DFT results

## W3MoO12 (Cmmm), +6.75% shear strain between [001] and [100]
DFT (LDA) results
E_strained − E_unstrained: 13.06 meV/atom
τ_shear: 4.592 GPa